Calculated properties

Within r²SCAN molecular dynamics, the B recoil in boron nitride (BN) (hexagonal BN structure, bonded to 3 N, 192-atom cell at 0 K, at r2SCAN+rVV10's lattice, kicked about 3° off [0001], 88° from pointing at a bonded neighbour, on a line that passes 0.2 Å from the N atom 3.2 Å ahead, one trajectory after a recoil of 39.1 eV) is found to have an excess potential energy over the defect-free crystal at t = 256.57 fs of 17.40 eV and an excess potential energy over the defect-free crystal at t = 385.86 fs of 13.92 eV.